compound; symmetry; case; theory; remark; ionization potential (IP) [eV]
hexagonal MoSeTe; P6_3mc, hexagonal; two-dimensional crystal, number of layers: 2; rev-vdW-DF2; doubtful; 5.73
trigonal AlIn2P2As; P3m1, trigonal; (11-20) face, 6.2-Å-thick slab; r2SCAN+D3(BJ); -; 5.53
monoclinic LaAsO3; P2_1/m, monoclinic; (001) face, 18.2-Å-thick slab; DFT-PBEsol; -; 5.09
Te; -; film with its surfaces parallel to the (10-11) planes, roughly 10 Å in thickness, outermost Te sites occupied by S; DFT-PBEsol; -; 5.40